With vdW-DF3-opt2, we obtain for barite-type potassium fluoborate a theoretical electronic band gap of 7.8 eV.
With EAM (force field), we obtain for Fe5CoPd2Pt2 (#25) a bulk modulus K of 176 GPa.
Calculations on Cs substituting for Ba in scheelite-type BaWO4 (I41/a) (1 in 4) with TASK yield a total magnetization of the cell of 1 Bohr magnetons and a maximum spin magnetic moment on a single atom of 0.124 Bohr magnetons.
With BEEF-vdW, we obtain for Pt incorporated on the Pd sublattice (site 2 of 3) in Ba2Pd4SnSb3 (#21) (site fraction 1/12) (remark: doubtful: it includes the strain energy of another functional's geometry) an energy of substitution of 0.0 eV.